At the r2SCAN level, boron arsenide (BAs) in F-43m, No. 216 (in shear on (001) along [100], other stresses relaxed) shows a true shear stress (at 1.4% shear strain) of 2.19 GPa, a true shear stress (at 3.5% shear strain) of 5.47 GPa, a true shear stress (at 7% shear strain) of 10.8 GPa, a true shear stress (at 10.5% shear strain) of 16.0 GPa, a true shear stress (at 14% shear strain) of 20.6 GPa and a true shear stress (at 17.5% shear strain) of 24.6 GPa.
According to PBEsol, an ordered alloy with Sn on 1 of 8 Ge sites in Ge in Fd-3m (neutral Ge7Sn cell of symmetry P-43m, in shear on (111) along [11-2], other stresses relaxed) has a true shear stress (at 21% shear strain) of 3.91 GPa, a true shear stress (at 24.5% shear strain) of 3.91 GPa, a true shear stress (at 28% shear strain) of 3.86 GPa and a true shear stress (at 31.5% shear strain) of 3.62 GPa.